Computed values

- monoclinic K$_2$W$_2$O$_7$ (space group No. 14), F substituting for O (F$_{\mathrm{O}}$): the study of a defect in HSE06 (on r2SCAN's structures) dopant donor level below the conduction-band bottom, by HSE06 0.50 eV, defect's deepest level by HSE06, from the nearer band edge 0.50 eV
- monoclinic Sr$_2$P$_2$S$_6$ (space group No. 14), Cl substituting for S (Cl$_{\mathrm{S}}$): the study of a defect in HSE06 (with r2SCAN+rVV10's lattice and size correction) dopant donor level below the conduction-band bottom, by HSE06 2.20 eV, defect's acceptor level by HSE06, above the valence-band top 2.11 eV, defect's deepest level by HSE06, from the nearer band edge 2.11 eV
- monoclinic AcWO$_4$Cl (space group No. 12), F substituting for O (F$_{\mathrm{O}}$): the study of a defect in HSE06 (on r2SCAN's structures) dopant donor level below the conduction-band bottom, by HSE06 1.70 eV, defect's acceptor level by HSE06, above the valence-band top 4.02 eV, defect's deepest level by HSE06, from the nearer band edge 1.70 eV
- Ba2Y2Si2O9 (space group P21/c), F on O's site: the study of a defect in HSE06 (on r2SCAN's structures) dopant donor level below the conduction-band bottom, by HSE06 0.61 eV, defect's deepest level by HSE06, from the nearer band edge 0.61 eV
- Ba2WMoO8 (space group I-4), La on Ba's site: the study of a defect in HSE06 (on r2SCAN's structures) dopant donor level below the conduction-band bottom, by HSE06 0.75 eV, defect's deepest level by HSE06, from the nearer band edge 0.75 eV
- orthorhombic NaSi$_2$N$_3$ (space group No. 36), P substituting for Si (P$_{\mathrm{Si}}$): the study of a defect in HSE06 (with r2SCAN's lattice and size correction) dopant donor level below the conduction-band bottom, by HSE06 1.57 eV, defect's acceptor level by HSE06, above the valence-band top 4.18 eV, defect's deepest level by HSE06, from the nearer band edge 1.57 eV
- rhombohedral BiGa$_2$AsO$_6$ (space group No. 146), Sn substituting for Ga (Sn$_{\mathrm{Ga}}$): the study of a defect in HSE06 (in r2SCAN+rVV10's lattice) dopant donor level below the conduction-band bottom, by HSE06 1.08 eV, defect's acceptor level by HSE06, above the valence-band top 3.45 eV, defect's deepest level by HSE06, from the nearer band edge 1.08 eV
- AgNO3 (space group Pbca), Cd on Ag's site: the study of a defect in HSE06 (on r2SCAN+rVV10's structures) dopant donor level below the conduction-band bottom, by HSE06 0.81 eV, defect's acceptor level by HSE06, above the valence-band top 3.07 eV, defect's deepest level by HSE06, from the nearer band edge 0.81 eV
- rhombohedral SeO$_3$ (space group No. 148), F substituting for O (F$_{\mathrm{O}}$): the study of a defect in HSE06 (with r2SCAN+rVV10's lattice and size correction) dopant donor level below the conduction-band bottom, by HSE06 1.40 eV, defect's acceptor level by HSE06, above the valence-band top 3.26 eV, defect's deepest level by HSE06, from the nearer band edge 1.40 eV
- TaNbO5 (space group C2), F on O's site: the study of a defect in HSE06 (with r2SCAN's lattice and size correction) dopant donor level below the conduction-band bottom, by HSE06 0.74 eV, defect's deepest level by HSE06, from the nearer band edge 0.74 eV
- LaNb7O19 (space group P-6c2), W on Nb's site: the study of a defect in HSE06 (on r2SCAN's structures) dopant donor level below the conduction-band bottom, by HSE06 0.37 eV, defect's deepest level by HSE06, from the nearer band edge 0.37 eV
- YMgAlGeO6 (space group C2/c), F on O's site: a hydrogen-like model (on r2SCAN's band mass) (remark: a hydrogen-like estimate) dopant donor level below the conduction-band bottom, by HSE06 0.04 eV, defect's deepest level by HSE06, from the nearer band edge 0.04 eV